Simulation summary

Crystal	Case	Method	Remark	Preferred charge state for a Fermi level at the valence band top of amorphous La2O3 [e]	Stable charge state at the CBM of amorphous La2O3 [e]
interstitial H near the interface of amorphous La2O3 on amorphous SiO2	4.0 Å into the amorphous La2O3 from interface 1, bonded to 1 O at charge +2, bonded to 2 La at charge -1	r2SCAN meta-GGA	one site in one model; shallow levels aren't counted; its depth differs with its charge	2	-1